{"formula": "diamond cubic Si", "sg": "Fd-3m, #227", "case": "zirconium at an interstitial site, charge +1, spin 3/2, about Td symmetry, nucleus: Si with 4 Si at 2.32 to 2.35 Å, 4.84 Å from the atom with the most spin, mean of 4 alike", "xc": "HSE06 hybrid DFT", "remark": "the isotropic part lacks core polarization", "eigenvalue of A(²⁹Si) closest to zero [MHz]": -8.71, "intermediate-magnitude principal value of the ²⁹Si hyperfine tensor [MHz]": -8.71, "²⁹Si HF tensor principal value A_ii (largest in magnitude) [MHz]": -9.86}